Computed values

CdI2-type hafnium(IV) sulfide, ultrathin sheet, 3 layers by DFT (r2SCAN) -> electron affinity 5.20 eV
In6Se5S in Cm by PBE+D3(BJ) -> V/N 25.5 A^3/atom
Rb4HCl3 in P4/mmm, (110) surface, 16.1 Å film by DFT (PBEsol) -> vertical distance between the film's topmost and bottommost nuclei 13.08 angstrom, minimum nearest-neighbour distance 2.930 angstrom
GeC2Si3N8 in Pm by SevenNet-l3i5 (machine-learned potential) -> highest Γ-point phonon frequency of the simulation cell 1143 1/cm
gallium monotelluride in P-3m1 by DFT (PBE) -> density of states within about 0.4 eV of the Fermi energy 0.308 states/eV per atom
SrCaGe in Pnma, neutral missing calcium atom, 24-atom cell by DFT (PBE) (remark: doubtful: the moment doesn't fit the electron count, so bands are partly filled on this k-mesh) -> calculated largest energy gap near the Fermi level 0.471 eV, calculated energy separation between the highest filled and lowest empty states 0.000 eV
half-Heusler ScPdSb in F-43m, (110) surface, 8.9 Å film by BLYP (remark: doubtful: the gap is so narrow that the bands may be crossed or inverted) -> calculated E_g^dir 0.096 eV
TiMoS2Se2 in P3m1 by r2SCAN+rVV10 (remark: doubtful) -> density of states within about 0.4 eV of the Fermi energy 0.195 states/eV per atom
cubic BAs in F-43m, (110) surface, 21.9 Å film by DFT (PBE) -> ionization potential (IP) 5.03 eV
ScTaPd2Sn2 in R3m by DFT (PBE) -> incompressibility 119 GPa
HfMoN2 in P3, neutral missing molybdenum atom (3-fold site), 36-atom cell by vdW-DF -> density of states within about 0.4 eV of the Fermi energy 0.287 states/eV per atom
(010)-oriented RhWO2S2 surface in Cmmm, 16.0 Å film by PET-MAD-S 1.6 (machine-learned potential) -> γ_surf 1.10 J m⁻²
WMoS3Se in P3m1, neutral antisite sulfur on the molybdenum sublattice, 24-atom cell by DFT (LDA) -> total magnetization of the cell 0.001 μ_B, maximum spin magnetic moment on a single atom 0.000 μ_B
WV2MoO10 in P-4, ultrathin sheet, 2 layers by PBE+D3(BJ) -> ionization potential (IP) 5.86 eV
HfTiSnSiO8 in I-4m2 by PBE+U+D3(BJ)-ATM -> m_e* 0.89 m₀
LiAsSe2 in C2/m, Si substituting for As, 1 in 8 by DFT (PBEsol) -> energy of substitution -0.02 eV